Computed values

At the WC level, the orthorhombic CN2Ti3 (001) surface (Immm, No. 71) (18.0 Å thick film) (remark: doubtful: it includes the strain energy of another functional's geometry) shows a surface energy of 3.02 J/m².

According to MACE-MPA-0 (machine-learned potential), the (110) surface of rock-salt ZrN (Fm-3m) (11.4 Å film) has a surface energy of 2.41 J/m².